We ran PET-OMat-S (machine-learned potential) on a neutral As-on-C antisite in Nb2CAs MAX phase (P63/mmc) (32-atom cell, from the pure elements) and found that its ΔE_f is 2.28 eV.
When a neutral Seᵢ center in 2H-Se₂W (P6₃/mmc) (+2.4% biaxial (0001) strain, 24-atom supercell, Se-rich conditions) is calculated with optB88-vdW (remark: doubtful: it includes the strain energy of another functional's geometry), the ΔE_f is 5.50 eV.
We ran DFT (PBE) on a neutral Mgᵢ center in In₉La₂Mg (P-3m1) (36-atom supercell, elemental reference states) and found that its ΔE_f is 0.39 eV.
When a neutral F interstitial in CdHgS2 (R3m) (28-atom cell, from the pure elements) is calculated with DFT-LDA (remark: doubtful: it includes the strain energy of another functional's geometry), the ΔE_f is -1.82 eV.
We ran DFT (PBE) on a neutral V_Ru center (site 2 of 2) in CGe₃Ru₄ (R3) (32-atom supercell, elemental reference states) and found that its ΔE_f is 1.37 eV.
When a neutral Oᵢ center in layered LiNbO₂ (32-atom supercell, elemental reference states) is calculated with DFT-LDA, the ΔE_f is 1.34 eV.
We ran PW91 on a neutral Liᵢ center in zinc-blende Si₀.₅Sn₀.₅ (silicon-rich, 32 atoms/cell) (remark: doubtful: it includes the strain energy of another functional's geometry) and found that its ΔE_f is 0.33 eV.
We ran r2SCAN meta-GGA on a neutral V_N center (site 1 of 8) in Al₃Ga₄N₈Sc (Pm) (32-atom supercell, elemental reference states) and found that its ΔE_f is 3.31 eV.
We ran DFT (PBE) on a neutral V_Se center in zinc-blende CdSe (cadmium-rich, 32 atoms/cell) and found that its ΔE_f is 1.53 eV.
We ran PBE+D3(BJ) on a neutral V_In center (next to 4 P) in ordered InP₀.₈Sb₀.₂ (I-4) (30-atom supercell, elemental reference states) (remark: doubtful: it includes the strain energy of another functional's geometry) and found that its ΔE_f is 3.98 eV.
We ran PBEsol+D3(BJ) on a neutral Si vacancy in orthorhombic SiSe2 (Ibam) (under +1.5% of biaxial strain in the (100) plane, 36-atom cell, Se-rich) (remark: doubtful: it includes the strain energy of another functional's geometry) and found that its ΔE_f is 2.54 eV.
We ran r2SCAN meta-GGA on a neutral V_Mo center in MAX-phase CGaMo₂ (32-atom supercell, elemental reference states) and found that its ΔE_f is 1.05 eV.
When a neutral V_S center (site 2 of 3) in Na₆OS₅ (P31m) (36-atom supercell, elemental reference states) is calculated with PET-OMat-S (machine-learned potential), the ΔE_f is 0.55 eV.
We ran DFT (PBE) on a neutral Al_In center (site 3 of 3) in AlGa₂In₃P₆ (P3m1) (36-atom supercell, elemental reference states) (remark: doubtful: it includes the strain energy of another functional's geometry) and found that its ΔE_f is -1.13 eV.
We ran DFT (PBE) on a neutral Sr_Cu center in CuO₃Sr₂ (Immm) (30-atom supercell, elemental reference states) and found that its ΔE_f is -1.02 eV.
When a neutral V_Pt center in Pt₂Si₃ (P6₃/mmc) (platinum-rich, 30 atoms/cell) is calculated with DFT (PBE), the ΔE_f is 2.35 eV.